First-principles data

Within GGA-PBEsol, Fe3CoPd4 (C2/m) is found to have an electronic density of states near the Fermi level (within about 0.4 eV) of 0.826 states/eV per atom, a spin polarization P close to the Fermi level of -60.60 % and a maximum local spin moment of 2.994 Bohr magnetons.
Within r2SCAN+D3(BJ), Sn3Pt2S10 (P-3m1) is found to have an a of 3.612 angstrom and a length of lattice vector c of 28.00 angstrom.
Within vdW-DF2, the zinc bismuth oxide ZnBi2O6 (P-31m) is found to have an electronic density of states near the Fermi level (within about 0.2 eV) of 0.321 states/eV per atom.
Neutral lithium at an interstitial site in InGa3P2As2 (Amm2) (supercell size: 32 atoms, reference: pure elements) was studied in PET-OMAD-S (machine-learned potential), where its E_f equals -0.7 eV.